YScAl2N4 [R3m], (11-20) surface, 4.7 Å film by vdW-DF3-opt1 → conduction band minimum below the vacuum level 2.86 eV
CdSnSb2 [I-42d], (110) surface, 18.4 Å film by LDA → conduction band minimum below the vacuum level 4.47 eV
ordered InSe0.75S0.25, neutral In vacancy (site 8 of 8) in a sheet, supercell of 32 atoms by r²SCAN (remark: doubtful) → conduction band minimum below the vacuum level 5.93 eV
pyrite-type lithium superoxide(001) surface, 9.6-Å-thick slab by r²SCAN → conduction band minimum below the vacuum level 4.71 eV
CdMgS3Zn(100) surface [#44], 7.9-Å-thick slab by LDA+U → conduction band minimum below the vacuum level 4.19 eV
AsInSeZn(11-20) surface [#160], 12.5-Å-thick slab by LDA → conduction band minimum below the vacuum level 4.35 eV
Ag2S2SnTe(100) surface [#36], 18.4-Å-thick slab by HISS → conduction band minimum below the vacuum level 4.08 eV
Si [P21/m], (110) surface, 9.7 Å film, hydrogen-capped by LDA → conduction band minimum below the vacuum level 3.84 eV
Ca2H6Ru(111) surface [#225], 8.2-Å-thick slab by GGA-PBEsol → conduction band minimum below the vacuum level 1.51 eV
SrCuMnTe3 [P21/m], (010) surface, 4.1 Å film by r2SCAN+rVV10 → conduction band minimum below the vacuum level 4.96 eV
AlGaSSe [#156], freestanding sheet, 4-layer slab by LDA (remark: doubtful) → conduction band minimum below the vacuum level 3.68 eV
Li4O5Se(001) surface [#15], 7.8-Å-thick slab by TASK → conduction band minimum below the vacuum level 1.00 eV
HfSTe [P3m1], sheet, 2 layers by HSE06+D3(BJ) → conduction band minimum below the vacuum level 4.53 eV
Hg2Zn3Se4Te [R3m], (010) surface, 8.4 Å film by LDA → conduction band minimum below the vacuum level 4.68 eV
Mg2O8Si3(110) surface [#12], 9.4-Å-thick slab by optB88-vdW → conduction band minimum below the vacuum level 3.47 eV
ZnTe [P63mc], (10-10) surface, 11.1 Å film by LDA → conduction band minimum below the vacuum level 3.97 eV [experiment: ZnTe (F-43m): electron affinity 3.5 eV (approximate value)]